Simulation summary

1. manganese disulphide (MnS2) (space group No. 58): DFT (r2SCAN) net moment 0.00 μB/atom
2. PrBi2O4I (space group No. 123): DFT (r2SCAN) net moment 0.25 μB/atom